Computed values

* tetragonal In2GaAl2P5 [I-4m2], [110], [001] shear strain component = +2.25%: PBEsol static dielectric constant 12.3